Task: estimate the r2SCAN+rVV10 result for Zr$_2$Sb$_2$S$_7$ in P$\bar{3}$m1, no. 164.
Answer: density ρ 4.15 g cm⁻³, ΔE vs. competing phases 51 meV/atom and energy of cohesion 4.63 eV per atom

Q: What does PBE give for the FeBe$_3$(111) surface in Pm$\bar{3}$m, no. 221 (non-spin-polarized)?
A: The work function φ is 5.18 eV.

Task: estimate the DFT code (rVV10) result for ATO-type SiO$_2$ containing 12 bridging CF$_2$ groups.
Answer: volumetric elastic modulus 41.5 GPa, static dielectric constant 4.14 and host–guest binding energy for H$_2$O 30.2 kJ mol⁻¹

Task: estimate the r2SCAN+rVV10 result for YPdPo in F$\bar{4}$3m, no. 216.
Answer: atomic volume 25.7 Å³ per atom